Computed values

r²SCAN predicts that the (1 1 0) facet of tetragonal PdSrF4 (I4/mcm, #140) has a surface formation energy of 0.63 J/m^2.

r²SCAN predicts that the (1 -1 0) facet of triclinic Al3Ga8MgCa11Si12AsN36 (P1, #1) has a surface formation energy of 1.74 J/m^2.

r2SCAN+rVV10 gives the (0001) facet of trigonal AlInS3 (P31c, #159) (remark: may be polar) a surface formation energy of 0.20 J/m^2.

r²SCAN gives the (1 1 0) facet of tetragonal Au7Hf2Y (P4/mmm, #123) a surface formation energy of 1.06 J/m^2.

r²SCAN gives the (0 0 1) facet of orthorhombic Ir3KO6 (Cmcm, #63) a surface formation energy of 0.31 J/m^2.

r²SCAN predicts that the (1 1 4) facet of tetragonal Ga2IrMn (I4/mmm, #139) has a surface formation energy of 1.27 J/m^2.

r²SCAN gives the (10-11) facet of rhombohedral Cu3Co4Hf4Mg3Sb7 (R3, #146) (ISPIN = 1) (remark: may be polar) a surface formation energy of 1.43 J/m^2.

r²SCAN predicts that the (1 0 0) facet of tetragonal FeReV6 (I4/mmm, #139) has a surface formation energy of 2.82 J/m^2.

r²SCAN gives the (0001) surface of HgSi2O4 (P-3m1) a surface formation energy of 0.01 J/m^2.

r²SCAN gives the (10-13) surface of Ni3Ga2Al (P6/mmm) (no spin) a surface formation energy of 1.82 J/m^2.

r2SCAN+rVV10 gives the (10-10) surface of Be4As2O (R-3) a surface formation energy of 0.57 J/m^2.

r²SCAN predicts that the (10-14) surface of Sc2HfN (R-3m) has a surface formation energy of 1.45 J/m^2.